DFT results

With r2SCANh, we obtain for Y4As2Te3 (#187) (remark: doubtful: the step to a band edge, which was taken from another method's bands, may not hold here) a theoretical energy gap of 0.00 eV.
With WC, we obtain for iron trigallide (#136) (ε_biax = +2.4% in the (001) plane) a theoretical energy gap of 0.35 eV.